Compound; Space group; System; Theory; Remark; Result
MoPd7; No. 139; (100) surface plane, 5.8 Å thick; DFT-PBEsol; -; calculated band gap 0.00 eV
Ti3Cu4; I4/mmm; Cd substituting for Ti (10-fold site), 1 in 15; DFT (r2SCAN); -; "lattice constant a 3.116 Å; lattice constant c 19.88 Å; mean distance from the doped site to its 10 nearest neighbours 2.702 Å; change in volume per atom 0.637 %"
Hf2ZrTiSe8; No. 10; -; HSE06+D3; -; calculated smallest direct gap 0.878 eV
Sn5BiSe6; No. 12; Pb_Sn (site 3 of 3), 1/20 substitution; DFT-PBEsol; -; density of states within about 0.4 eV of the Fermi level 0.321 states/eV per atom
In4Ga3AlAs8; Pm; neutral Ga vacancy (site 1 of 3), 32-atom cell, from the pure elements; PET-OMat-S+D3(BJ) (machine-learned potential); -; formation energy 2.81 eV
In7GaPAs7; P1; neutral Ga-on-As antisite (site 4 of 7), 32-atom cell, from the pure elements; r2SCAN+rVV10; doubtful: it includes the strain energy of another functional's geometry; formation energy 1.94 eV
Hf2Ti2VSe10; No. 12; two-dimensional crystal, 1-layer slab; HSE06+D3(BJ); -; calculated band gap 0.00 eV
Sr2Rh3AgSb4; P-4m2; neutral Rh-on-Sb antisite (site 2 of 3), 30-atom cell; rev-vdW-DF2; -; density of states within about 0.4 eV of the Fermi level 0.673 states/eV per atom